{"compound": "cubic Cu2CoGa", "space_group": "F-43m, #216", "method": "DFT (r2SCAN)", "ε2^inter(0.5 eV)": 34, "ε2^inter(0.75 eV)": 24, "ε2^inter(1 eV)": 30, "ε2^inter(1.25 eV)": 34, "ε2^inter(1.5 eV)": 32, "ε2^inter(2 eV)": 19}